crystal & space group & system & method & result \\
\hline
tetragonal ordered AlAs0.8P0.2 & I-4m2 & - & r²SCAN+rVV10 & average volume per atom 22.1 Å^3/atom \\
triclinic RuSiO5 & P1 & - & r²SCAN+rVV10 & average volume per atom 11.7 Å^3/atom \\
Sr3BiO5 & P1 & - & r2SCAN meta-GGA & energy above the lowest-energy combination of other phases 24 meV/atom \\
ScMo(BO3)2 & R-3 & - & r2SCAN meta-GGA & average volume per atom 10.0 Å^3/atom \\
Ca3Co2O5 & Pmn21 & - & r²SCAN+U & largest atom-resolved magnetic moment 2.46 μB; ferromagnetic stabilization energy relative to the lowest competing magnetic order -73 meV per magnetic atom \\
tetragonal Cd3Cr9S16 & P-4m2 & - & r2SCAN meta-GGA & largest atom-resolved magnetic moment 3.25 μB; magnetic polarization J 0.61 T; ferromagnetic stabilization energy relative to the lowest competing magnetic order 9.9 meV per magnetic atom \\
RuSnSi2As5 & P-1 & - & r²SCAN+rVV10 & ΔHf -0.06 eV atom⁻¹ \\
cubic Sc8Fe3Ru4 & Pm-3m & double counting: fixed, bands: r2scan, kelvin: 600 & r²SCAN+DMFT at 600 K with a fixed double counting, paramagnetic & Eg (DMFT, paramagnetic) 0.0 eV; mass renormalisation factor within DMFT 1.28; linear specific-heat coefficient γ (DMFT, per f.u.) 43.9 mJ/(mol K²); DMFT long-time local moment along one axis in the paramagnetic state, maximum over sites 0.49 μB; maximum instantaneous local moment along a single axis (DMFT) 1.66 μB \\
orthorhombic Co3Ni & Pmmn & - & r2SCAN meta-GGA & theoretical band gap Eg 0.00 eV \\
Ca3O2 & P-3m1 & - & r2SCAN meta-GGA & crystal density 2.79 g/cc; energy above the lowest-energy combination of other phases 119 meV/atom; energy of cohesion 4.84 eV atom⁻¹; density of states at the Fermi level 0.19 per eV per atom \\
tetragonal LiFe(O2)2 & P42/n & - & r²SCAN+U & largest atom-resolved magnetic moment 3.63 μB; magnetic polarization J 0.00 T; ferromagnetic stabilization energy relative to the lowest competing magnetic order -94 meV per magnetic atom \\
orthorhombic sodium antimonate (NaSbO3) & Ima2 & (130) slab & r2SCAN meta-GGA & surface energy 0.15 J/m² \\